Calculated properties

an m-Hf0.5Zr0.5O2 (-111) slab in vacuum (P21/c, 6 cation layers) (Hf and Zr in alternate planes, with 2 H2O taken up on each face, doped with 2 Gd for Hf and 1 O vacancy per 44 Å² cell, dopants in the second cation layer at the face with the higher vacuum level before doping) was studied in r2SCAN+rVV10 (remark: this method missed its lab check), where its dopant segregation energy ΔE_seg from the slab centre (negative when favoured) equals -0.252 eV per Gd.